Computed values

According to HISS, self-trapped holes (a peroxide at charge +2) in amorphous In-Ga-Zn oxide (In:Ga:Zn = 2:1:1) (on atoms within a few Å of an O site at the top of the valence band, originally bonded to Zn at 1.92 Å, In at 2.06 Å, In at 2.13 Å) (remark: a learned potential made the glass; not checked against measurements, and a related check on crystals missed; a single hole may be bound too weakly; one site in one model) has a charge-state transition level (+2/+1) under the CBM of 1.64 eV, a charge-state transition level (+1/0) under the CBM of 2.30 eV, a charge-state transition level (+2/+1) referenced to the VBM of 1.60 eV and a charge-state transition level (+1/0) referenced to the VBM of 0.93 eV. At the HSE06 (relaxed in HSE06) level, a-In$_{2}$O$_{3}$:O_i (at a site where it rests at charge 0 as a peroxide ion, with O bonded to In at 2.24 Å, In at 2.37 Å, In at 2.47 Å, and O bonded to In at 2.28 Å, In at 2.29 Å, In at 2.31 Å) (remark: a learned potential made the glass; not checked against measurements, and a related check on crystals missed; one site in one model) shows a charge-state transition level (0/−1) under the CBM of 0.13 eV, a charge-state transition level (−1/−2) under the CBM of 0.75 eV, a charge-state transition level (0/−2) referenced to the VBM of 1.78 eV, a charge-state transition level (0/−1) referenced to the VBM of 2.08 eV and a charge-state transition level (−1/−2) referenced to the VBM of 1.47 eV. According to HSE06 (relaxed in HSE06), O_i defect in amorphous In-Ga oxide, cation ratio In:Ga = 1:5 (peroxide configuration when the defect charge is 0, one O coordinated by two Ga (1.95, 1.98 Å), the other by Ga (1.92 Å) and In (2.58 Å)) (remark: a learned potential made the glass; not checked against measurements, and a related check on crystals missed; the RPA puts such levels lower in energy; one site in one model) has a charge-state transition level (0/−2) under the CBM of 1.60 eV. According to HSE06, F_O in amorphous In-Ga-Zn-O (In:Ga:Zn = 3:1:2) (3-fold O site, pre-defect bonds to In of 2.07/2.13/2.15 Å) (remark: a learned potential made the glass; not checked against measurements; one site in one model; the ion has left its site, so it's more like an interstitial near a neutral vacancy) has a charge-state transition level (+1/−1) under the CBM of -0.96 eV.